vdW-DF-cx predicts that the neutral Si vacancy (site 3 of 5) in C4 Ge2 Si5 Sn1 [Pm] (24-atom supercell, referenced to the pure elements) (remark: doubtful: it includes the strain energy of another functional's geometry) has a formation energy of -1.09 eV.

HSE06+D3(BJ) gives a sheet of ScIn2Se4 [R-3m] (1 layer) a calculated band gap E_g of 0.00 eV.

GGA-PBEsol predicts that the (0001) surface of NiSn3 [P63/m] (7.9 Å film) (remark: doubtful) has a DOS within ~0.2 eV of E_F of 0.562 states/eV per atom.

optPBE-vdW gives As substituting for Ge (site 1 of 3) in Ge3 Si1 [Pmma] (1-in-24 replacement) (remark: doubtful: it includes the strain energy of another functional's geometry) a substitutional energy of 0.56 eV.

HSE gives a (001)-oriented surface of Mg4 Pt2 Y1 [P4_2/mnm] (film 11.1 angstroms in thickness) (remark: doubtful) a DOS within ~0.2 eV of E_F of 0.431 states/eV per atom.

r²SCAN gives Al substituting for Zn in Li2ZnSi [P-3m1] (1 in 18) a DOS within ~0.4 eV of E_F of 0.074 states/eV per atom.

HSE06+D3(BJ) gives a two-dimensional structure of Hf4 S8 Se2 V1 [Cm] (2 layers thick) (remark: doubtful: the reference from which the result counts may be unsound) an ionization potential (IP) of 6.49 eV.

BEEF-vdW gives a neutral Zn antisite on the Ga site in Ga2 Y1 Zn1 [P4/mmm] (32-atom supercell, referenced to the pure elements) (remark: doubtful: it includes the strain energy of another functional's geometry) a formation energy of 0.33 eV.

MS1 gives Au1 Hf4 Ir1 [P4/mmm] a DOS within ~0.2 eV of E_F of 0.514 states/eV per atom.

r²SCAN+D3(BJ)-ATM gives Se substituting for As in As2 K2 Si1 [Ibam] (1-in-12 replacement) a total magnetization of the cell of 1 Bohr magnetons and a largest single-site spin moment (m_max) of 0.240 Bohr magnetons.

EAM (force field) gives Ag1 Cu2 Ni1 [R3m] (remark: without LO-TO splitting) a maximum zone-center phonon frequency (no LO-TO splitting) of 274 cm^-1.

PET-MAD-S 1.6 (machine-learned potential) gives the neutral N vacancy (site 2 of 4) in C1 N4 Ti3 V2 [I4mm] (50-atom supercell, referenced to the pure elements) a formation energy of 2.53 eV.

TM predicts that Se substituting for Ge in Ni2GeO4 [Fd-3m] (1 in 8) has a total magnetization of the cell of 32 Bohr magnetons and a largest single-site spin moment (m_max) of 1.624 Bohr magnetons.

GGA-PBEsol gives Cd substituting for Au in Au1 Cs1 H3 N1 [C2/c] (1-in-8 replacement) a calculated electronic gap between occupied and empty levels of 0.000 eV.

r²SCAN predicts that Ni substituting for Pd in PtPdCu6 [P4/mmm] (1 in 4) has a DOS within ~0.4 eV of E_F of 0.446 states/eV per atom.

TM predicts that Mg1 Pt2 Sn1 Sr1 [I-4m2] (remark: doubtful: it includes the strain energy of another functional's geometry) has a formation energy of -0.72 eV per atom.

GGA-PBEsol gives a (100)-oriented surface of As1 S1 U1 [I4/mmm] (film 5.7 angstroms in thickness) a workfunction of 4.16 eV.

r²SCAN predicts that Al2 Ba1 Pt1 [R3m] has a unit-cell parameter a of 4.383 angstrom and a c-axis length of 18.39 angstrom.

r²SCAN+D4 gives a (11-20)-oriented surface of Hg1 O2 Zn1 [R-3m] (film 8.0 angstroms in thickness) a calculated minimum vertical band gap of 1.478 eV.

r²SCAN predicts that Pb substituting for Sn in a sheet of Pt2 Se6 Sn1 (1-in-4 replacement) has an ionization potential (IP) of 6.09 eV.

LDA predicts that Be3Se2S [C2/m] has a volume per atom of 16.7 Å³/atom.

HSE gives the (11-20) surface of CsAuF6 [R-3m] (4.0 Å film) a calculated minimum vertical band gap of 4.752 eV.

SG4 gives a (10-10)-oriented surface of 2H delafossite silver aluminate (film 10.0 angstroms in thickness) a conduction band minimum below the vacuum level of 3.89 eV.

GGA-PBEsol gives Bi substituting for Si (site 4 of 7) in C3 Si7 [Cm] (1-in-21 replacement) a DOS within ~0.4 eV of E_F of 0.115 states/eV per atom.

HSE gives Rb7Au5O2 [Immm] (remark: doubtful: a label or description may not fit the structure that was computed) a calculated max. energy gap near E_F of 0.262 eV and a calculated electronic gap between occupied and empty levels of 0.262 eV.

HSE predicts that In5Ga2As7 [P1] has a calculated max. energy gap near E_F of 0.525 eV and a calculated electronic gap between occupied and empty levels of 0.525 eV.

rVV10 gives Ge3 Ni2 Zr1 [I4/mmm] a DOS within ~0.4 eV of E_F of 0.414 states/eV per atom.

HSE gives Se substituting for O (site 1 of 4) in Ba2Nb5O9 [P4/mmm] (1 in 18) a DOS within ~0.4 eV of E_F of 0.156 states/eV per atom.

GGA-PBEsol gives a (11-20)-oriented surface of C1 Y3 [R-3m] (film 5.3 angstroms in thickness) a calculated band gap E_g of 0.00 eV.

HSE12s predicts that Ta substituting for Sr in SrHgPb [Cmc21] (1 in 8) has a DOS within ~0.4 eV of E_F of 0.314 states/eV per atom.

MACE-MPA-0+D3(BJ) (machine-learned potential) gives N substituting for O in scandium oxyfluoride [Pnma] (1-in-16 replacement) a substitutional energy of 4.36 eV.

r²SCAN+SOC predicts that the (100) surface of BaBiS2F [P4/nmm] (8.4 Å film) has an ionization potential (IP) of 5.22 eV.